r²SCAN+rVV10 predicts that triclinic C26H10F2N4S2 in P-1, no. 2 has an average QTAIM atomic volume of C of 9.6 Å3, an average QTAIM atomic volume of H of 6.1 Å3, an average QTAIM atomic volume of N of 22.3 Å3, an average QTAIM atomic volume of S of 24.7 Å3 and an average QTAIM atomic volume of F of 13.8 Å3.

r²SCAN+rVV10 predicts that rhombohedral Ce3HfK3S8 in R-3m, no. 166 has a S 3p PDOS per atom integrated over occupied states of 4.8 and a DOS-weighted average of E − E_VBM over occupied S 3p states of -3.23 eV.

r²SCAN gives SrZn3 in Cmcm a mean Bader effective charge QB of Sr of 1.33 e and a mean Bader effective charge QB of Zn of -0.44 e.

r²SCAN gives orthorhombic AsGa2Rh5 in Pbam, no. 55 a mean Bader effective charge QB of Rh of -0.32 e, a mean Bader effective charge QB of Ga of 0.68 e and a mean Bader effective charge QB of As of 0.22 e.

r²SCAN gives orthorhombic B5Rh3W2 in Imm2, no. 44 a minimum B–B interatomic distance of 1.77 Å, a Rh–B nearest-neighbor distance of 2.14 Å and a W–B nearest-neighbor distance of 2.20 Å.

r²SCAN predicts that monoclinic Au2Ba2PdSr2 in C2/m, no. 12 has a calculated Eg^SOC of 0.00 eV.

r²SCAN+rVV10 gives monoclinic C8H40N4O16P4 in P2_1/c, no. 14 an E above hull of 60 meV atom⁻¹, a cohesive energy of the solid of 4.13 eV per atom and a density of 1.65 g/cm^3.

r²SCAN predicts that tetragonal AgAuMg2 in P4/mmm, no. 123 has an Ag 4d PDOS per atom integrated over occupied states of 9.9, an occupied Ag 4d band centre relative to EF of -5.35 eV, an Au 5d PDOS per atom integrated over occupied states of 9.8 and an occupied Au 5d band centre relative to EF of -5.09 eV.

r²SCAN+rVV10 shifted to the HSE06 gap gives Ba2InCrTe5 in Cmc21 a calculated optical absorption onset relative to Eg of 0.50 eV, a direct absorption onset at α = 10 μm⁻¹ of 1.33 eV, a direct absorption coefficient at 589 nm of 13 per μm and a theoretical maximum power conversion efficiency of a 0.5 μm thick solar cell from direct absorption of 12.8 %.

HSE06 predicts that CsLiMnTe2 in I-4m2 has a calculated energy band gap of 2.77 eV.

r²SCAN predicts that tetragonal Ga3Ni4PdY2 in P-4m2, no. 115 has an average QTAIM atomic volume of Y of 15.1 Å3, an average QTAIM atomic volume of Ni of 15.6 Å3, an average QTAIM atomic volume of Pd of 19.0 Å3 and an average QTAIM atomic volume of Ga of 16.0 Å3.

r²SCAN gives rhombohedral BaGaIrNi in R3m, no. 160 an imaginary part of the interband dielectric function at 0.5 eV of 54, an imaginary part of the interband dielectric function at 0.75 eV of 47, an imaginary part of the interband dielectric function at 1 eV of 44, an imaginary part of the interband dielectric function at 1.25 eV of 22, an imaginary part of the interband dielectric function at 1.5 eV of 18 and an imaginary part of the interband dielectric function at 2 eV of 14.

r²SCAN gives triclinic Ba2N3W in P-1, no. 2 a C45 of -1.2 GPa, a C46 of -0.7 GPa and a C56 of -4.2 GPa.

r²SCAN+rVV10 gives monoclinic Ca4SSeTe2 in P2/m, no. 10 a dE_g/dP of -63.1 meV/GPa, a calculated ∂Eg/∂(ln V) of 3.08 eV, a calculated derivative of the smallest direct gap with respect to ln V of 3.07 eV and a bulk modulus B of 48.8 GPa.

r²SCAN predicts that tetragonal AgGa2In2Mg5 in P4/mbm, no. 127 has a 400–700 nm absorption cross section per volume of a sphere in water in the small-particle limit of 9.6 μm²/μm³ and a 700–1350 nm absorption cross section per volume of a sphere in water in the small-particle limit of 1.8 μm²/μm³.

r²SCAN predicts that monoclinic Al4MgO7 in C2/c, no. 15 has a C44 of 85.6 GPa, a C55 of 75.2 GPa, a C66 of 37.6 GPa, a C15 of 13.7 GPa, a C25 of 8.8 GPa and a C35 of -37.1 GPa.

r²SCAN+U predicts that CsMo(AsO4)2 in P-1 has a me* of 5.40 m_0.

r²SCAN gives orthorhombic AsNSc3 in Cmcm, no. 63 a dip position in the reflection spectrum of 540 nm and a reflectance at the local minimum of the reflection spectrum of 29 %.

HSE06 gives rhombohedral Cr2LiO6V in R3, no. 146 a calculated energy band gap of 2.52 eV.

r²SCAN gives tetragonal IrNiTa4 in I422, no. 97 a free-carrier plasma frequency of 3.19 eV, a Fermi-surface rms average of vF of 2.65 ×10⁵ m/s, a bulk resistivity × electron mean free path of 14.2 ×10⁻¹⁶ Ω m², a minimum plasma frequency of 3.07 eV, a maximum plasma energy ħω_p of 3.43 eV and a ρλ along the most favorable axis of 13.0 ×10⁻¹⁶ Ω m².

r²SCAN predicts that tetragonal Al2Rh3Ti in P4/mmm, no. 123 has a DOS at EF of 0.64 per eV per atom.

r²SCAN predicts that orthorhombic Hf2SnZn2 in Cmmm, no. 65 has an average QTAIM atomic volume of Hf of 16.7 Å3, an average QTAIM atomic volume of Zn of 16.7 Å3 and an average QTAIM atomic volume of Sn of 24.9 Å3.

r²SCAN+rVV10 predicts that monoclinic I4OTa4Te9 in C2/c, no. 15 has a formation enthalpy of -0.58 eV per atom.

r²SCAN gives tetragonal Rh2Si2Th in I4/mmm, no. 139 a Th 6d PDOS per atom integrated over occupied states of 2.8, an occupied Th 6d band centre relative to EF of -3.08 eV, a Th 5f PDOS per atom integrated over occupied states of 0.5, an occupied Th 5f band centre relative to EF of -2.32 eV, a Rh 4d PDOS per atom integrated over occupied states of 8.3 and an occupied Rh 4d band centre relative to EF of -3.42 eV.